formula & space group & system & method & remark & binding energy (positive if they attract) [eV] \\
\hline
Ni1 Si1 & Pnma & gallium–oxygen pair, where gallium replaces silicon and oxygen is displaced from the center of a vacant nickel site,, MnP-type, 96-site supercell, pair separation 2.95 Å, lattice-site separation 2.26 Å, no common host neighbors, O coordinated by 3 Si & RPBE on rescaled r²SCAN geometries & not checked against measurements; may include binding to the vacancy beside O & 0.212 \\